Computed values

Task: estimate the GGA-PBE result for rhombohedral Ni₄Al₃Si (space group R3, #146).
Answer: crystallographic density D_x 5.90 g/cm³, E_hull (compound itself excluded from the hull) -8 meV/atom, cohesive energy E_c 4.86 eV per atom and N(E_F) 0.26 per eV per atom